DFT results

formula  symmetry  system  theory  surface energy γ [J m-2]
IrRhCoAl3  P4mm  (110) surface, 6.2 Å film  PET-OMat-S (machine-learned potential)  1.91
MgNi6In5(1 0 0) surface  C2/m, #12  d_slab = 19.6 Å  SevenNet-l3i5 (machine-learned potential)  0.77